- single substitutional Sn impurity in the surface plane of Ti(0001): RPBE on rescaled rev-vdW-DF2 geometries (remark: the same calculation in rev-vdW-DF2 missed its lab check on pure metals; magnetic, but relaxed without spin; reference state: magnetic, but relaxed without spin) seg. energy (ref. like site at depth 4.5 Å, negative favors this site) -1.24 eV